First-principles data

ordered Ta0.5Nb0.5MoCo4 [No. 156] was studied in DFT (PBEsol), where its calculated energy band gap equals 0.0 eV.
Within DFT (PBEsol), titanium(IV) oxide(B) (under uniaxial strain of +2% in the [010] direction) is found to have a calculated energy band gap of 2.6 eV. Experimentally, TiO2 (TiO2 (B), C2/m) has a band gap of 3.0 eV (n-type).